DFT (LDA) run on Ni8YLaGe2 [Immm] (remark: doubtful: it includes the strain energy of another functional's geometry) finished: energy of mixing from LaNi4Ge and YNi4Ge in the Cmmm structure = 1.587 meV/atom